Computed values

Task: estimate the r2SCAN+D3(BJ) result for Na$_2$HfO$_3$ (sodium hafnate) (space group C2/c) (remark: doubtful).
Answer: reciprocal of the direction-averaged inverse hole effective mass 2.729 m0

Q: What does PBEsol give for LiAlTe$_2$O$_8$ (space group C2/m) (remark: doubtful)?
A: The reciprocal of the direction-averaged inverse hole effective mass is 1.780 m0.

Task: estimate the PBEsol result for HgCd$_2$ZnTe$_4$ (space group I$\bar{4}$).
Answer: reciprocal of the direction-averaged inverse hole effective mass 0.088 m0, arithmetic mean of the Voigt and Reuss shear moduli 16.13 GPa, VRH-averaged elastic modulus E 43.08 GPa, C11 56.92 GPa and C12 37.07 GPa

Q: What does r2SCAN+D4 give for Na$_6$In$_2$As$_3$P (space group Cm)?
A: The reciprocal of the direction-averaged inverse hole effective mass is 0.325 m0.

Q: What does PBEsol give for Cd$_3$Zn$_2$SSe$_4$ (space group R3m)?
A: The reciprocal of the direction-averaged inverse hole effective mass is 0.223 m0.

Task: estimate the r2SCAN result for CdMg2ZnSeTe3 (space group Amm2).
Answer: reciprocal of the direction-averaged inverse hole effective mass 0.367 m0

Q: What does r2SCAN+rVV10 give for GeGaSbSe (space group P3m1)?
A: The reciprocal of the direction-averaged inverse hole effective mass is 0.232 m0.

Task: estimate the MS1 result for KN$_3$ (potassium azide) (space group P4/mmm).
Answer: reciprocal of the direction-averaged inverse hole effective mass 2.150 m0